Computed values

monoclinic La3 Pd2 Sn4 (010) surface (C2/m), 7.0 Å film; vdW-DF-cx (remark: doubtful: it includes the strain energy of another functional's geometry); surface energy σ: 1.2 J/m²
rhombohedral ordered Sc0.5In0.375Al0.125N (R3m), neutral vacancy on the In sublattice (V_In) (site 1 of 3), 48-atom cell; r²SCAN; average displacement of first-nearest-neighbor atoms away from the defect site: 0.138 Å; maximum host-atom displacement: 0.168 Å